Simulation summary

DFT (PBEsol) gives CuZr₂AsP [P3m1, trigonal] (superlattice with 2/2 periodicity) a density of electronic states g(E) within roughly 0.4 eV on either side of the Fermi level of 0.455 states/eV per atom, a polycrystalline shear modulus in the Voigt-Reuss-Hill approximation of 55.63 GPa, an isotropic Young's modulus in the Voigt–Reuss–Hill (VRH) scheme of 147.7 GPa, a highest phonon frequency at q = 0 for the cell used in the calculation of 384.0 cm⁻¹, a ν_VRH of 0.327 and a longitudinal sound speed in the polycrystalline material of 5.580 km s⁻¹.

PET-MAD-S 1.6 (machine-learned potential) predicts that ZrHfGe₄ [Amm2, orthorhombic] (superlattice with 1/1 periodicity) has a K_0 of 103 GPa.

evGW0@PBEsol predicts that Y₂CS [R3m, rhombohedral] has a calculated bandgap of 0.8 eV.

r2SCAN+rVV10 predicts that a 2D form of TaSe₂ (bilayer, parallel stacking, Se over Ta) has a work function Φ of 4.8 eV.